Within r2SCAN+D4, chalcopyrite CuGaS<sub>2</sub> is found to have an elastic constant C33 of 123 GPa, an elastic constant C44 of 54.8 GPa and an elastic constant C66 of 55.3 GPa.

Experimentally, AsGa (F-43m) has a band gap of 1.5 eV (0 K). AsGa was studied in HSE06, where its theoretical band gap equals 1.29 eV.